Relaxed structures from a DFT study of interstitial O near the interface of amorphous La2O3 on amorphous SiO2

They can include metastable forms and reference structures, such as a clean host or a free molecule. Learned potentials proposed many of the starting structures, and made any amorphous part.

A periodic cell (La36O125Si35, charge -2), relaxed in r2SCAN:
196
Lattice="11 0 0 0 11 0 0 0 26.0342" pbc="T T T"
La 4.888 10.375 0.064
Si 1.358 3.82 0.154
O 0.923 8.078 0.203
O 5.653 7.998 0.284
La 1.301 0.739 0.424
O 7.389 10.743 0.532
O 9.936 0.389 0.831
La 8.689 2.907 0.836
O 2.733 3.287 0.901
La 10.301 6.381 0.946
O 0.107 3.189 0.963
O 2.986 10.305 1.037
La 2.78 7.016 1.397
O 6.123 3.254 1.553
O 8.786 4.925 2.231
O 5.359 10.548 2.41
La 7.236 8.964 2.495
O 0.883 6.073 2.634
O 9.509 8.254 2.589
O 1.235 0.79 2.809
La 6.473 5.299 2.832
O 8.584 1.984 2.904
O 4.108 5.716 2.896
La 10.046 0.019 3.346
La 2.703 3.813 3.389
O 2.678 8.269 3.403
La 6.325 1.496 3.502
La 3.09 10.613 3.485
O 6.384 7.475 4.048
O 4.032 2.143 4.051
La 9.635 3.868 4.292
La 0.185 7.543 4.282
O 7.843 10.271 4.337
O 6.969 4.001 4.558
O 1.009 3.564 4.973
La 4.001 7.176 4.976
O 0.295 9.8 5.002
O 10.109 1.612 5.083
O 3.575 4.921 5.554
O 10.036 5.779 5.622
O 6.26 1.413 5.829
O 3.03 10.565 5.889
La 1.167 1.47 6.046
La 7.383 8.606 6.118
La 5.332 3.548 6.238
O 1.829 7.356 6.158
La 8.454 1.091 6.578
La 1.472 5.087 6.85
O 5.209 8.226 6.86
La 1.333 9.436 7.11
O 8.775 3.202 7.529
La 4.832 10.71 7.649
O 10.568 0.19 7.662
O 8.97 8.023 7.712
O 7.356 10.338 7.669
La 8.846 5.687 7.79
O 1.388 2.817 7.876
O 6.324 5.044 7.936
O 4.981 2.15 8.273
O 10.947 5.35 8.642
O 2.631 10.709 8.592
O 2.982 5.367 8.789
La 4.836 6.848 9.013
La 6.983 3.093 9.241
La 9.344 9.88 9.168
La 3.105 2.826 9.535
La 10.488 2.98 9.458
O 4.956 9.389 9.713
O 8.666 1.425 9.989
O 8.659 4.536 10.09
O 0.33 8.925 10.341
La 1.315 6.172 10.448
O 6.46 6.802 10.725
La 2.649 9.972 10.74
O 1.218 3.795 10.764
O 3.264 7.433 10.935
O 2.696 1.35 11.268
O 8.488 9.872 11.403
O 6.426 2.78 11.499
La 6.311 8.977 11.531
O 4.019 4.007 11.635
La 8.015 5.558 12.055
La 8.203 1.227 12.203
O 10.474 6.498 12.332
O 5.73 0.093 12.444
Si 5.329 3.488 12.46
O 10.752 1.916 12.586
La 10.287 8.951 12.666
La 2.032 2.96 12.793
O 1.741 5.517 12.921
O 1.526 9.908 12.924
La 4.08 6.364 13.048
O 6 4.792 13.117
O 8.584 3.525 13.258
O 4.717 2.332 13.495
Si 0.37 6.003 13.601
O 8.389 7.657 13.59
Si 5.014 0.737 13.719
O 5.858 7.865 13.684
O 9.72 10.946 13.91
Si 10.667 1.23 14.053
O 3.627 0.022 14.189
Si 2.056 10.585 14.276
O 10.671 4.767 14.389
O 1.239 1.001 14.524
Si 9.414 3.73 14.608
O 0.565 7.293 14.631
O 3.177 7.766 14.59
Si 7.163 7.834 14.628
O 3.659 4.79 14.78
O 6.139 0.643 14.904
O 10.053 2.322 15.117
Si 1.868 7.999 15.415
O 7.275 9.251 15.443
O 1.621 9.623 15.514
O 8.472 4.332 15.774
O 7.175 6.654 15.777
Si 6.702 10.629 16.022
Si 4.277 4.834 16.225
O 5.855 4.402 16.313
Si 7.267 5.179 16.436
O 7.902 0.386 16.798
O 4.288 6.271 17.031
O 1.952 7.483 16.976
O 5.485 10.382 17.06
O 3.347 3.878 17.165
O 0.965 2.717 17.756
Si 3.291 7.219 17.853
O 7.695 5.219 18.036
Si 8.277 1.138 18.155
Si 2.448 3.155 18.235
O 9.88 1.257 18.275
O 7.609 2.606 18.276
O 4.041 8.591 18.264
Si 5.19 9.675 18.469
O 3.271 1.822 18.631
Si 10.779 2.477 18.832
Si 8.211 3.972 18.923
O 9.832 3.795 18.977
O 6.585 9.014 19.034
O 2.905 6.569 19.291
O 7.751 0.316 19.445
O 2.087 4.101 19.517
O 4.72 10.809 19.544
Si 3.687 0.979 19.927
Si 7.62 9.815 19.993
O 9.105 9.175 20.168
O 0.396 2.073 20.286
Si 2.635 5.379 20.324
O 2.361 0.281 20.54
O 7.698 4.105 20.458
O 4.319 2.055 20.984
O 3.99 4.801 21.021
O 0.444 8.237 21.087
Si 1.038 0.921 21.228
Si 10.262 9.321 21.314
O 6.896 9.891 21.426
O 10.902 10.793 21.368
O 1.612 5.929 21.476
Si 4.393 3.45 21.81
Si 7.47 3.789 22.012
Si 1.455 7.438 22.08
O 2.996 8.015 22.107
O 5.887 3.68 22.344
O 8.115 2.375 22.511
O 1.558 1.525 22.632
O 9.518 9.084 22.716
O 8.057 5.006 22.886
Si 6.346 10.024 22.898
O 3.46 3.322 23.136
O 4.786 9.652 23.093
Si 3.932 8.296 23.386
O 6.434 0.53 23.463
O 0.919 7.652 23.593
Si 2.461 2.189 23.8
O 4.992 7.143 23.776
Si 7.595 1.614 23.862
O 7.176 9.017 23.854
Si 8.741 8.603 24.014
O 8.913 7.036 24.258
Si 8.24 5.561 24.39
O 8.821 0.788 24.546
O 0.98 10.225 24.639
O 1.381 2.959 24.745
O 3.059 8.566 24.735
O 3.406 1.325 24.792
Si 1.355 8.705 24.83
O 6.984 2.624 24.93
O 6.785 5.785 25.122
Si 5.462 6.743 25.31
O 9.185 4.754 25.359
O 9.255 9.283 25.377
La 4.866 3.449 25.757
O 4.386 5.726 25.933
Si 8.836 10.784 25.871
O 1.331 5.395 26.009

A periodic cell (La36O125Si35), relaxed in r2SCAN:
196
Lattice="11 0 0 0 11 0 0 0 26.0342" pbc="T T T"
O 4.606 5.776 0.029
Si 1.377 3.897 0.059
La 4.895 10.457 0.077
O 5.756 8.108 0.26
O 0.943 8.19 0.339
La 1.339 0.873 0.482
O 7.419 10.828 0.575
O 9.983 0.428 0.821
La 8.719 2.992 0.766
O 2.742 3.356 0.827
O 0.126 3.302 0.9
La 10.323 6.435 0.893
O 3.005 10.448 1.107
La 2.81 7.016 1.383
O 6.108 3.253 1.524
O 8.768 4.978 2.173
La 7.242 8.973 2.441
O 5.375 10.556 2.436
O 0.898 6.091 2.579
O 9.51 8.291 2.564
O 8.596 2.039 2.838
La 6.435 5.312 2.769
O 1.298 0.945 2.938
O 4.076 5.699 2.928
La 10.042 0.031 3.287
La 2.675 3.795 3.318
La 6.347 1.526 3.419
O 2.709 8.282 3.389
La 3.116 10.608 3.499
O 6.357 7.488 4.007
O 4.051 2.195 4.093
La 9.595 3.89 4.223
La 0.185 7.566 4.208
O 7.892 10.28 4.335
O 6.929 4.041 4.534
O 0.957 3.628 4.877
O 0.346 9.839 4.891
O 10.078 1.628 5.04
La 3.978 7.117 4.96
O 3.527 4.893 5.596
O 10.007 5.774 5.624
O 6.287 1.409 5.764
La 1.198 1.479 5.806
La 7.333 8.552 6.04
O 2.982 10.686 6.015
O 1.786 7.332 6.087
La 5.278 3.454 6.162
La 8.431 0.986 6.478
La 1.394 5.099 6.761
O 5.185 8.173 6.872
La 1.28 9.403 7.081
O 8.696 3.115 7.52
O 7.296 10.288 7.636
O 10.555 0.106 7.693
O 1.454 2.764 7.744
La 8.771 5.607 7.742
O 8.815 7.919 7.698
La 4.801 10.567 7.709
O 6.217 4.959 8.049
O 4.936 2.022 8.29
O 10.874 5.226 8.603
O 2.723 9.934 8.732
O 2.865 5.398 8.87
La 4.781 6.802 9.031
La 9.22 9.764 9.122
La 10.508 2.815 9.19
La 6.961 2.965 9.207
La 3.111 2.963 9.416
O 5.118 9.199 9.847
O 8.793 1.336 9.965
O 8.552 4.49 10.104
O 10.882 8.366 10.443
La 1.102 6.081 10.458
O 1.071 3.644 10.759
La 2.903 9.873 10.944
O 2.631 1.229 10.964
O 6.092 6.566 11.08
O 3.155 7.309 11.124
O 8.389 9.806 11.36
O 6.475 2.484 11.533
O 4.09 3.817 11.596
La 6.313 8.83 11.719
La 8.006 5.305 12.098
La 8.413 1.134 12.169
Si 5.356 3.22 12.433
La 1.944 2.568 12.638
La 10.123 8.684 12.582
O 4.904 10.576 12.613
O 10.592 6.21 12.697
La 4.193 6.111 12.771
O 1.352 9.501 12.993
O 0.022 1.294 13.079
O 8.856 3.312 13.217
O 5.99 4.492 13.194
O 1.921 5.072 13.192
O 8.1 7.545 13.328
O 4.69 2.121 13.468
Si 4.987 0.562 13.86
Si 0.542 5.589 13.856
O 5.626 7.687 13.932
O 9.226 10.705 13.942
O 2.707 0.378 14.196
Si 1.729 10.033 14.445
Si 10.411 0.663 14.45
O 6.439 0.454 14.62
Si 7.09 7.701 14.601
Si 9.455 3.428 14.704
O 10.786 4.387 14.671
O 0.918 6.765 14.974
O 3.887 0.272 15.079
O 9.895 1.974 15.313
O 2.487 8.86 15.269
O 0.484 10.702 15.255
O 3.526 6.337 15.395
O 7.386 9.086 15.399
O 8.292 4.069 15.654
O 7.424 6.549 15.696
Si 2.225 7.332 15.734
Si 6.922 10.533 15.894
O 5.662 4.716 16.157
Si 7.256 5.095 16.348
Si 4.264 5.4 16.561
O 8.076 0.276 16.749
O 3.141 4.292 16.922
O 5.64 10.374 16.879
O 2.14 7.353 17.353
O 1.02 2.909 17.765
O 4.532 6.399 17.807
O 7.622 5.118 17.942
Si 8.417 1.114 18.081
O 7.673 2.552 18.132
O 10.014 1.313 18.234
Si 2.434 3.564 18.179
Si 3.421 7.455 18.363
O 4.016 8.937 18.384
Si 5.278 9.932 18.382
O 3.46 2.416 18.656
Si 10.83 2.581 18.818
O 9.808 3.841 18.938
Si 8.183 3.912 18.867
O 6.585 9.188 19.032
O 4.872 0.243 19.245
O 7.905 0.379 19.418
O 2.037 4.621 19.351
Si 3.809 1.318 19.787
O 3 6.997 19.833
Si 7.635 9.926 20.029
O 2.467 0.543 20.259
O 0.467 2.25 20.28
O 9.078 9.218 20.261
O 7.629 4.019 20.384
Si 2.596 5.589 20.516
O 4.441 2.16 21.024
Si 1.158 1.024 21.1
O 3.902 4.83 21.086
O 0.381 8.254 21.208
O 0.064 10.848 21.163
Si 10.294 9.443 21.333
O 6.822 10.104 21.407
O 1.557 5.983 21.705
Si 4.434 3.535 21.874
Si 7.488 3.81 21.976
Si 1.383 7.52 22.252
O 2.902 8.139 22.259
O 5.917 3.856 22.387
O 1.704 1.507 22.544
O 8.064 2.366 22.472
O 8.188 5.013 22.78
O 9.592 9.433 22.779
Si 6.333 10.09 22.913
O 3.528 3.339 23.205
O 4.782 9.704 23.16
Si 3.897 8.379 23.491
O 6.422 0.561 23.574
Si 2.498 2.183 23.787
O 4.92 7.185 23.836
O 0.857 7.776 23.756
O 7.207 9.024 23.752
Si 7.603 1.657 23.87
O 9.036 7.13 24.009
Si 8.791 8.707 23.954
Si 8.349 5.67 24.252
O 8.835 0.85 24.567
O 1.382 2.969 24.684
O 3.417 1.333 24.811
O 0.987 10.345 24.752
O 7.029 2.722 24.906
O 3.061 8.665 24.864
O 6.905 5.955 24.976
Si 1.352 8.828 24.963
O 9.251 4.879 25.282
Si 5.568 6.83 25.312
O 9.207 9.306 25.394
La 4.894 3.493 25.697
O 1.391 5.473 25.904
Si 8.856 10.834 25.883

A periodic cell (La36O125Si35), relaxed in r2SCAN:
196
Lattice="11 0 0 0 11 0 0 0 26.0342" pbc="T T T"
O 4.536 5.761 0.01
Si 1.355 3.893 0.09
La 4.907 10.431 0.067
O 5.726 8.072 0.288
O 0.914 8.192 0.352
La 1.333 0.854 0.472
O 7.407 10.826 0.58
O 9.964 0.451 0.805
La 8.703 2.977 0.779
O 2.725 3.349 0.847
O 0.107 3.299 0.934
La 10.312 6.427 0.914
O 3.013 10.421 1.074
La 2.796 7.032 1.385
O 6.09 3.262 1.544
O 8.765 4.972 2.188
O 5.381 10.551 2.434
La 7.245 8.979 2.486
O 0.888 6.079 2.605
O 9.524 8.303 2.601
La 6.446 5.317 2.793
O 1.268 0.886 2.914
O 8.579 2.019 2.852
O 4.095 5.743 2.924
La 10.039 0.022 3.277
La 2.707 3.839 3.322
La 6.324 1.543 3.428
O 2.674 8.281 3.394
La 3.135 10.601 3.469
O 6.388 7.488 4.042
O 4.021 2.191 4.097
La 9.626 3.893 4.218
La 0.197 7.557 4.235
O 7.903 10.26 4.385
O 6.934 4.009 4.533
O 0.995 3.623 4.879
O 10.106 1.637 5.019
La 4.007 7.175 4.966
O 0.309 9.85 4.96
O 3.586 4.937 5.582
O 10.018 5.785 5.607
O 6.259 1.392 5.775
La 1.222 1.47 5.772
O 3.076 10.542 5.899
O 1.827 7.347 6.147
La 7.412 8.516 6.099
La 5.306 3.479 6.19
La 8.425 0.988 6.437
La 1.482 5.07 6.778
O 5.249 8.154 6.889
La 1.332 9.448 7.04
O 8.742 3.111 7.512
O 7.375 10.278 7.646
O 10.597 0.297 7.715
O 1.533 2.727 7.697
La 4.854 10.578 7.66
La 8.846 5.615 7.763
O 8.957 7.946 7.774
O 6.291 4.984 7.992
O 5.026 2.032 8.298
O 10.949 5.162 8.595
O 2.696 10.397 8.61
O 2.931 5.237 8.85
La 4.8 6.705 9
La 10.547 2.698 9.098
La 9.372 9.849 9.134
La 7.015 3.012 9.221
La 3.129 2.728 9.438
O 4.988 9.155 9.804
O 8.782 1.342 9.982
O 8.585 4.593 10.075
La 1.2 5.857 10.468
O 0.275 8.819 10.47
O 1.121 3.499 10.732
La 2.607 9.732 10.739
O 6.084 6.543 11.038
O 3.106 7.223 11.013
O 2.722 1.117 11.125
O 8.562 9.736 11.344
O 6.579 2.802 11.551
O 4.069 3.857 11.57
La 6.392 8.859 11.552
La 7.967 5.318 12.084
La 8.365 1.128 12.186
O 6.15 0.103 12.377
Si 5.341 3.33 12.437
O 10.636 6.308 12.621
La 2.002 2.53 12.686
La 10.274 8.791 12.659
La 4.183 6.185 12.754
O 0.007 1.429 13.073
O 1.899 5.076 13.124
O 1.569 9.588 13.055
O 8.824 3.377 13.208
O 5.873 4.591 13.292
O 4.69 2.12 13.383
O 8.15 7.596 13.362
Si 5.231 0.588 13.584
O 3.955 10.584 13.689
Si 0.551 5.662 13.797
O 5.627 7.83 13.764
O 9.386 10.72 14.042
Si 2.517 10.059 14.237
Si 10.458 0.833 14.465
Si 7.049 7.803 14.543
O 10.743 4.523 14.646
Si 9.416 3.553 14.686
O 6.16 0.612 14.914
O 0.997 6.867 14.867
O 1.982 0.47 14.968
O 9.832 2.105 15.312
O 2.767 8.823 15.251
O 7.269 9.208 15.336
O 0.629 0.074 15.417
O 3.547 6.277 15.408
O 8.268 4.232 15.62
O 7.222 6.659 15.701
Si 2.299 7.348 15.696
Si 6.719 10.554 16.002
O 5.642 4.688 16.255
Si 7.206 5.192 16.361
Si 4.231 5.362 16.616
O 7.877 0.264 16.878
O 5.439 10.228 16.946
O 3.09 4.269 16.969
O 2.113 7.392 17.305
O 0.973 2.842 17.765
O 7.633 5.191 17.945
O 4.451 6.377 17.863
Si 8.302 1.144 18.151
O 9.909 1.31 18.231
O 7.6 2.604 18.169
Si 2.379 3.499 18.2
Si 3.324 7.423 18.402
Si 5.198 9.873 18.491
O 3.944 8.88 18.596
O 3.422 2.357 18.653
Si 10.766 2.553 18.813
O 9.78 3.844 18.925
Si 8.157 3.966 18.87
O 6.57 9.195 19.069
O 4.839 0.214 19.326
O 1.955 4.505 19.408
O 7.837 0.435 19.523
Si 3.765 1.3 19.825
O 2.79 6.928 19.818
Si 7.61 9.944 20.067
O 2.422 0.534 20.3
O 0.385 2.206 20.28
O 9.063 9.245 20.256
O 7.622 4.079 20.396
Si 2.483 5.525 20.543
O 4.387 2.178 21.041
Si 1.107 1.02 21.128
O 3.838 4.843 21.099
O 0.339 8.226 21.228
O 0.041 10.825 21.232
Si 10.261 9.424 21.356
O 6.805 10.052 21.454
O 1.466 5.925 21.749
Si 4.391 3.555 21.885
Si 7.454 3.825 21.979
Si 1.332 7.477 22.271
O 2.868 8.064 22.268
O 5.879 3.884 22.375
O 8.005 2.366 22.464
O 1.656 1.548 22.555
O 8.159 5.004 22.814
O 9.525 9.389 22.784
Si 6.288 10.075 22.945
O 3.498 3.361 23.226
O 4.734 9.681 23.164
Si 3.866 8.339 23.492
O 6.367 0.559 23.582
Si 2.466 2.201 23.799
O 4.92 7.173 23.84
O 0.811 7.755 23.773
O 7.158 9.038 23.826
Si 7.56 1.651 23.866
Si 8.743 8.696 23.988
O 8.973 7.119 24.064
Si 8.31 5.647 24.29
O 8.796 0.833 24.545
O 1.353 2.975 24.71
O 0.975 10.329 24.742
O 3.388 1.341 24.81
O 7.004 2.713 24.914
O 3.028 8.619 24.865
O 6.863 5.904 25.019
Si 1.324 8.81 24.967
O 9.231 4.864 25.309
Si 5.533 6.804 25.327
O 9.201 9.307 25.41
La 4.873 3.487 25.71
O 1.366 5.469 25.934
Si 8.837 10.838 25.878

A periodic cell (La36O125Si35), relaxed in r2SCAN:
196
Lattice="11 0 0 0 11 0 0 0 26.0342" pbc="T T T"
O 4.516 5.778 0.005
Si 1.343 3.894 0.096
La 4.891 10.446 0.064
O 5.714 8.086 0.288
O 0.897 8.199 0.341
La 1.315 0.848 0.473
O 7.386 10.839 0.571
O 9.944 0.46 0.815
La 8.689 2.988 0.788
O 0.092 3.292 0.931
O 2.713 3.355 0.857
La 10.302 6.444 0.923
O 2.999 10.409 1.079
La 2.78 7.059 1.387
O 6.047 3.279 1.566
O 8.748 4.994 2.187
O 5.368 10.577 2.437
La 7.235 9.011 2.487
O 0.857 6.1 2.618
O 9.529 8.369 2.641
La 6.429 5.343 2.807
O 1.236 0.866 2.903
O 8.554 2.029 2.861
O 4.088 5.792 2.921
La 10.022 0.036 3.283
La 2.728 3.879 3.325
O 2.624 8.298 3.396
La 6.299 1.569 3.451
La 3.127 10.615 3.465
O 6.384 7.512 4.033
O 3.932 2.155 4.13
La 9.643 3.936 4.203
La 0.212 7.598 4.261
O 7.887 10.295 4.384
O 6.897 4.006 4.533
O 1.002 3.66 4.855
O 10.117 1.685 5.013
La 3.996 7.243 4.984
O 0.321 9.902 5.04
O 3.602 4.983 5.569
O 9.986 5.816 5.598
La 1.23 1.514 5.728
O 6.217 1.393 5.795
O 3.179 10.366 5.89
La 7.444 8.503 6.086
La 5.305 3.523 6.233
O 1.81 7.405 6.19
La 8.417 1.023 6.412
La 1.503 5.088 6.792
O 5.301 8.135 6.879
La 1.387 9.529 7.073
O 8.712 3.105 7.538
O 1.511 2.734 7.646
O 7.401 10.299 7.617
La 4.92 10.61 7.598
O 10.574 0.341 7.734
La 8.851 5.618 7.786
O 8.927 7.944 7.809
O 6.317 4.997 7.978
O 5.061 2.055 8.299
O 10.955 5.134 8.595
O 2.743 10.829 8.619
O 2.939 5.306 8.777
La 4.822 6.688 8.974
La 10.531 2.683 9.095
La 9.358 9.882 9.12
La 7.002 3.028 9.267
La 3.066 2.381 9.412
O 4.943 9.165 9.735
O 8.743 1.352 10.041
O 8.585 4.604 10.093
La 1.306 5.756 10.43
O 0.313 8.921 10.366
O 1.18 3.427 10.658
La 2.632 9.751 10.675
O 6.115 6.548 11.034
O 3.155 7.213 11.006
O 2.804 1.007 11.265
O 8.543 9.758 11.353
O 4.104 3.81 11.53
La 6.376 8.85 11.513
O 6.593 2.704 11.583
La 8.009 5.319 12.107
La 8.34 1.079 12.219
Si 5.361 3.304 12.43
O 5.943 10.99 12.452
O 10.644 6.283 12.604
La 10.313 8.751 12.569
La 2.056 2.575 12.718
La 4.221 6.18 12.736
O 10.958 1.411 12.825
O 1.641 9.514 12.999
O 1.923 5.096 13.093
O 8.818 3.329 13.219
O 5.913 4.587 13.245
O 8.168 7.621 13.299
O 4.711 2.162 13.445
Si 5.139 0.604 13.688
Si 0.564 5.645 13.777
O 5.654 7.832 13.77
O 9.778 10.538 14.117
O 3.769 10.796 14.053
Si 10.695 0.828 14.297
Si 2.362 10.068 14.29
Si 7.098 7.8 14.511
O 10.773 4.481 14.604
Si 9.475 3.477 14.671
O 6.211 0.609 14.918
O 0.984 6.828 14.878
O 1.238 0.253 14.956
O 1.851 1.622 14.995
O 9.985 2.007 15.208
O 7.325 9.199 15.324
O 3.554 6.331 15.404
O 2.58 8.88 15.362
O 7.339 6.605 15.614
O 8.331 4.128 15.652
Si 2.259 7.338 15.729
Si 6.755 10.538 16.002
O 5.672 4.723 16.2
Si 7.262 5.155 16.318
Si 4.261 5.387 16.591
O 7.906 0.255 16.883
O 3.124 4.29 16.949
O 5.472 10.196 16.93
O 2.107 7.328 17.341
O 0.976 2.875 17.769
O 4.491 6.391 17.846
O 7.646 5.18 17.916
Si 8.321 1.142 18.154
O 9.927 1.327 18.228
O 7.608 2.598 18.178
Si 2.395 3.52 18.172
Si 3.348 7.411 18.404
Si 5.201 9.87 18.476
O 3.428 2.374 18.644
O 3.936 8.887 18.56
Si 10.778 2.574 18.818
O 9.782 3.855 18.936
Si 8.16 3.968 18.866
O 6.563 9.194 19.079
O 4.833 0.22 19.293
O 1.98 4.537 19.38
O 7.854 0.429 19.523
Si 3.765 1.306 19.806
O 2.862 6.934 19.841
Si 7.607 9.944 20.072
O 2.42 0.543 20.285
O 0.393 2.222 20.286
O 9.055 9.238 20.267
O 7.619 4.094 20.392
Si 2.505 5.528 20.538
O 4.395 2.164 21.033
Si 1.11 1.025 21.124
O 3.839 4.824 21.108
O 0.34 8.234 21.222
O 0.038 10.832 21.22
Si 10.26 9.43 21.358
O 6.796 10.069 21.453
O 1.476 5.936 21.734
Si 4.396 3.536 21.886
Si 7.456 3.838 21.976
Si 1.336 7.485 22.262
O 2.866 8.086 22.266
O 5.882 3.875 22.374
O 8.015 2.384 22.472
O 1.659 1.539 22.557
O 8.148 5.022 22.815
O 9.533 9.397 22.79
Si 6.283 10.096 22.946
O 3.508 3.34 23.231
O 4.73 9.7 23.172
Si 3.861 8.356 23.492
O 6.362 0.581 23.578
Si 2.463 2.193 23.805
O 4.917 7.191 23.837
O 0.809 7.755 23.764
O 7.156 9.058 23.823
Si 7.557 1.67 23.87
Si 8.739 8.709 23.991
O 8.961 7.132 24.073
Si 8.299 5.659 24.296
O 8.79 0.848 24.55
O 1.354 2.981 24.711
O 0.961 10.333 24.734
O 3.376 1.332 24.824
O 6.997 2.726 24.924
O 3.019 8.629 24.863
O 6.849 5.912 25.024
Si 1.313 8.815 24.956
O 9.219 4.876 25.316
Si 5.52 6.818 25.328
O 9.19 9.319 25.415
La 4.86 3.503 25.715
Si 8.822 10.85 25.88
O 1.348 5.472 25.951

A periodic cell (La36O125Si35), relaxed in r2SCAN:
196
Lattice="11 0 0 0 11 0 0 0 26.0342" pbc="T T T"
Si 1.346 3.881 0.108
La 4.896 10.435 0.052
O 5.707 8.072 0.288
O 0.896 8.184 0.312
La 1.317 0.825 0.464
O 7.388 10.824 0.561
O 9.943 0.454 0.811
La 8.691 2.973 0.795
O 0.097 3.276 0.944
O 2.719 3.341 0.861
La 10.306 6.432 0.924
O 3.001 10.378 1.065
La 2.78 7.077 1.381
O 6.053 3.287 1.562
O 8.758 4.982 2.196
O 5.368 10.585 2.426
La 7.235 9.015 2.495
O 0.87 6.112 2.615
O 9.527 8.362 2.634
La 6.433 5.356 2.791
O 1.236 0.841 2.89
O 8.544 2.017 2.87
O 4.091 5.804 2.913
La 10.022 0.028 3.282
La 2.719 3.902 3.316
La 6.287 1.582 3.443
O 2.624 8.305 3.399
La 3.133 10.611 3.456
O 6.379 7.518 4.037
O 3.914 2.17 4.135
La 9.622 3.928 4.223
La 0.206 7.597 4.264
O 7.887 10.281 4.395
O 6.885 4.022 4.517
O 0.992 3.669 4.842
O 10.127 1.675 5.008
La 3.991 7.244 4.981
O 0.303 9.895 5.041
O 3.587 4.991 5.559
O 9.988 5.822 5.6
La 1.251 1.52 5.7
O 6.23 1.413 5.777
O 3.156 10.402 5.886
La 7.433 8.501 6.098
La 5.294 3.531 6.214
O 1.808 7.41 6.199
La 8.418 1.007 6.404
La 1.492 5.09 6.784
O 5.279 8.146 6.883
La 1.37 9.541 7.077
O 8.718 3.112 7.502
O 1.507 2.732 7.628
O 7.384 10.297 7.614
La 4.901 10.611 7.608
O 10.563 0.339 7.747
La 8.848 5.624 7.785
O 8.921 7.948 7.824
O 6.305 5.014 7.956
O 5.046 2.06 8.273
O 10.952 5.121 8.592
O 2.732 10.813 8.623
O 2.939 5.261 8.778
La 4.801 6.698 8.964
La 10.52 2.665 9.063
La 9.346 9.884 9.139
La 6.992 3.037 9.23
La 3.066 2.422 9.392
O 4.938 9.182 9.746
O 8.711 1.358 10
O 8.563 4.612 10.068
La 1.297 5.736 10.428
O 0.302 8.966 10.392
O 1.164 3.391 10.664
La 2.605 9.753 10.69
O 6.085 6.573 11.011
O 3.117 7.223 10.975
O 2.768 1.035 11.249
O 8.541 9.771 11.376
O 6.531 2.727 11.533
O 4.039 3.812 11.513
La 6.37 8.879 11.513
La 7.965 5.367 12.071
La 8.305 1.133 12.188
O 5.993 0.041 12.432
Si 5.309 3.32 12.399
O 10.64 6.303 12.568
La 10.322 8.79 12.617
La 1.986 2.522 12.679
La 4.197 6.201 12.721
O 10.777 1.581 12.82
O 1.902 5.06 13.019
O 1.635 9.602 13.028
O 8.68 3.413 13.213
O 5.86 4.605 13.21
O 4.679 2.171 13.425
O 8.183 7.604 13.361
Si 5.161 0.625 13.663
Si 0.555 5.62 13.717
O 5.655 7.838 13.734
O 3.821 10.778 13.982
O 9.793 10.578 14.131
Si 10.589 0.937 14.296
Si 2.495 9.919 14.326
O 10.772 4.434 14.516
Si 7.071 7.818 14.528
Si 9.396 3.544 14.635
O 1.194 0.931 14.847
O 1.012 6.753 14.847
O 6.208 0.657 14.914
O 2.951 8.545 15.055
O 9.802 2.07 15.204
O 7.285 9.239 15.303
O 3.569 6.064 15.364
O 1.62 10.696 15.52
Si 2.358 7.171 15.634
O 8.368 4.274 15.66
O 7.217 6.668 15.694
Si 6.737 10.577 15.996
O 5.728 4.61 16.243
Si 7.259 5.202 16.368
Si 4.294 5.229 16.598
O 7.896 0.269 16.881
O 5.457 10.251 16.938
O 3.174 4.13 16.98
O 2.17 7.309 17.235
O 0.981 2.805 17.759
O 4.494 6.29 17.812
O 7.67 5.207 17.959
Si 8.309 1.143 18.159
O 9.916 1.298 18.243
O 7.62 2.611 18.181
Si 2.401 3.422 18.206
Si 3.375 7.348 18.341
O 3.989 8.808 18.514
Si 5.217 9.836 18.468
O 3.403 2.262 18.694
Si 10.782 2.535 18.82
O 9.806 3.833 18.942
Si 8.184 3.972 18.879
O 6.597 9.17 19.04
O 4.826 0.131 19.36
O 1.977 4.469 19.379
O 7.828 0.426 19.524
O 2.841 6.882 19.769
Si 3.761 1.22 19.868
Si 7.618 9.926 20.051
O 9.075 9.237 20.238
O 0.417 2.183 20.279
O 2.422 0.46 20.361
O 7.645 4.09 20.404
Si 2.507 5.492 20.509
O 4.392 2.117 21.069
O 3.844 4.791 21.083
Si 1.104 0.994 21.153
O 0.358 8.227 21.195
Si 10.261 9.405 21.35
O 0.013 10.823 21.263
O 6.81 10.007 21.438
O 1.483 5.918 21.702
Si 4.395 3.512 21.885
Si 7.46 3.83 21.984
Si 1.351 7.467 22.231
O 2.887 8.051 22.235
O 5.882 3.856 22.366
O 8.027 2.381 22.477
O 1.645 1.543 22.575
O 8.137 5.018 22.83
O 9.521 9.331 22.773
Si 6.293 10.069 22.929
O 4.737 9.682 23.149
O 3.503 3.343 23.232
O 6.375 0.561 23.544
Si 3.872 8.336 23.469
O 0.821 7.738 23.732
Si 2.464 2.193 23.812
O 4.93 7.176 23.828
O 7.155 9.043 23.832
Si 7.56 1.652 23.863
Si 8.735 8.685 23.998
O 8.953 7.109 24.12
Si 8.288 5.636 24.317
O 8.795 0.832 24.54
O 1.355 2.972 24.722
O 0.966 10.319 24.712
O 3.383 1.328 24.823
O 3.022 8.614 24.834
O 6.988 2.695 24.925
Si 1.317 8.798 24.928
O 6.835 5.881 25.046
O 9.212 4.846 25.327
Si 5.511 6.804 25.328
O 9.202 9.313 25.409
La 4.861 3.501 25.713
Si 8.825 10.839 25.873
O 1.347 5.458 25.962
O 4.492 5.774 26.029
